Simulation summary

With r2SCAN ΔSCF on r2SCAN+rVV10 geometries, we obtain for a surface Cu atom (bonded to 9 Cu, and to Cl and Mo of the adsorbate; 0.2 Å above the adsorbate-free surface's top heavy atom; one of 2 alike) beside the adsorbed product of the step MoCl4* → MoCl3* + Cl* (earlier: MoCl5 dissociates at its bond to Cl) on pristine Cu(111) (adsorbed at a surface density of 1.14 × 10¹⁴ per cm²) (remark: its lab check passed, but had no case like this; the product may have lower forms) a Cu 2p3/2 binding energy (referenced to the Fermi level, calibrated to one measured line) of 932.58 eV, a Cu 2p3/2 binding energy shift relative to the substrate peak of -0.22 eV, an initial-state contribution to the substrate-referenced copper 2p3/2 binding-energy shift of -0.29 eV and a relaxation contribution to the Cu 2p3/2 chemical shift with respect to the substrate peak of 0.07 eV.